PET-OMat-S (machine-learned potential) predicts that Mg2RuIrZn2 (Cm) (2 + 2 superlattice) has a bulk elastic modulus of 118 GPa.
PET-OMat-S+D3(BJ) (machine-learned potential) predicts that ordered TlAlPSb0.5As0.5 (Pm) (2 + 2 superlattice) has a bulk elastic modulus of 57 GPa.
MACE-MPA-0 (machine-learned potential) predicts that TaNbPd6 (P21/m) (2 + 2 superlattice) has a bulk elastic modulus of 191 GPa.
SevenNet-0 (machine-learned potential) gives Ti4Ga2GeC (P-3m1) (1 + 1 superlattice) a bulk elastic modulus of 125 GPa.